## KCaI3 (space group Cmcm)
r²SCAN results
shear modulus: 8 GPa
modulus of elasticity: 20 GPa

## Ba2NdAlO5 (space group P21)
r2SCAN+rVV10 results
remark: 4f levels left out
theoretical E_gap: 4.45 eV

## olivine-type LiScSiO4(121) surface
r2SCAN+rVV10 results
surface formation energy: 1.44 J/m²

## Hf3ZrN2(112) surface (space group C2/m)
r²SCAN results
surface formation energy: 1.78 J/m²